| Compound | Symmetry | Case | Theory | Remark | Result |
|---|---|---|---|---|---|
| AgIn5Se8 | P-42m | native In interstitial (In_i), at the chemical potential limit most favorable to the defect | r²SCAN+rVV10 with HSE06 band edges | further charges may be stable | defect formation enthalpy with the Fermi energy at midgap -0.06 eV |
| CrFe | Cmme | - | r²SCAN with spin–orbit coupling | - | orbital moment of Fe for a-axis magnetisation 0.046 μ_B; orbital magnetic moment of iron with spins along the b axis 0.047 μ_B |
| Mn2IrTe6 | P-31m | - | r²SCAN+rVV10 | - | Ir quadrupolar coupling constant CQ (absolute value) 72.9 MHz; highest nuclear quadrupole resonance frequency of iridium 36.4 MHz |
| Sc2Zn2Al | Immm | - | r2SCAN | - | net spin moment 0.00 μ_B/atom |
| Y2CoRu | Fm-3m | - | r²SCAN with spin–orbit coupling | - | magneto-crystalline anisotropy energy density K_MCA -0.16 MJ/m³; magnetic anisotropy energy (MAE) -0.079 meV per magnetic atom |
| Cu3AsSe2S2 | Fmm2 | - | r2SCAN | - | root-mean-square displacement of Cu along one axis at 0 K 0.052 Å; root-mean-square displacement of As along one axis at 0 K 0.041 Å; root-mean-square displacement of Se along one axis at 0 K 0.043 Å; root-mean-square displacement of S along one axis at 0 K 0.052 Å |
| P2Te2O9 | Cc | substitutional C on the O site (C_O), Wyckoff position 4a (0.07, 0.09, 0.17) | r²SCAN with HSE06 band edges | further charges may be stable | charge-state transition level (4+/3+) referenced to the VBM 1.59 eV; charge-state transition level (4+/3+) under the CBM 3.48 eV; charge-state transition level (3+/2+) referenced to the VBM 1.67 eV; charge-state transition level (3+/2+) under the CBM 3.40 eV; charge-state transition level (2+/0) referenced to the VBM 2.47 eV; charge-state transition level (2+/0) under the CBM 2.60 eV |
| Rb2CaHg2Se4 | C2/m | - | r²SCAN+rVV10 | - | Vzz(Hg) 19.2 ×10²¹ V/m²; ηQ(Hg) 0.91; Hg quadrupolar coupling constant CQ (absolute value) 180 MHz; highest nuclear quadrupole resonance frequency of mercury 102 MHz |
| LaNi2SnP | P4/nmm | - | r2SCAN | - | shear modulus 33.6 GPa; universal anisotropy index (5G_V/GR + KV/KR − 6) 0.53 |
| CdGa4As4Se | R3m | - | r²SCAN with spin–orbit coupling | The undoped crystal's own electrons and holes change the coefficient by 10 μV/K or more up to 10¹⁸ per cm³ at 900 K, and the second set's often at heavier doping and lower temperature too. Those values hang on the gap, and on giving electrons and holes the same relaxation time. r2SCAN usually makes a gap too narrow. HSE06 gives these bands a gap of 1.04 eV | ni at 300 K 5.5e+12 cm^-3 |
| Ga2S3(010) with a monoclinic MoTe2(001) overlayer | - | - | r²SCAN+rVV10 with HSE06 band edges | this method failed a lab check: a barrier's change between two metals on one substrate | n-type Schottky barrier height 0.82 eV; p-type Schottky barrier height 2.16 eV |
| Ba2TaO4 | C2/m | - | r²SCAN+rVV10 | - | NN Ta–O separation 1.97 Å; NN Ba–O separation 2.83 Å |